gaseous As(SMe)3, name: tris(methanethiolato)arsine by ωB97M-V//ωB97X-D3(BJ) → energy change of the cation on relaxation from the neutral geometry -0.36 eV
gaseous MnCp(CO)2(NCMe), name: (acetonitrile)dicarbonyl(cyclopentadienyl)manganese by ωB97M-V//ωB97X-D3(BJ) → energy change of the cation on relaxation from the neutral geometry -0.32 eV